First-principles data

When a (001) slab of orthorhombic Sc2NiIrAl4 in #38 (terminated by Sc over 2 Al) is calculated with DFT (r2SCAN), the mean E_surf is 1.48 J/m² and the isotropic part of the mean tensile surface stress is -0.2 N/m.